First-principles data

Q: What does r2SCAN give for Mo2NiRh in I4/mmm, #139?
A: The direction-averaged Drude plasma frequency is 6.090 eV, the intraband plasma frequency ωp (E ∥ ab) is 6.644 eV, the Drude plasma energy ħω_p along the c axis is 4.796 eV, the mean ρ0 × λ over crystal directions is 7.488 10⁻¹⁶ Ω m², the basal-plane ρλ is 6.696 10⁻¹⁶ Ω m² and the ρλ product along [001] is 9.808 10⁻¹⁶ Ω m².